Calculated properties

formula & space group & system & functional & result \\
\hline
Sn3Ge4Si3 & Cm & - & PET-MAD-S 1.6 (machine-learned potential) & formation energy 0.1 eV/atom \\
Fe2P-type BaCl2 & - & - & PBE+D3 & lowest optical phonon at the zone centre (negative if imaginary) 37.65 cm⁻¹ \\
MoReS3Se & P3m1, No. 156 & - & PBE+D3(BJ) & volume 18 Å³/atom \\
InOH & Fddd & on the lattice of InOF & r2SCAN+D3(BJ)-ATM & mean electron effective mass 0.52 m_e \\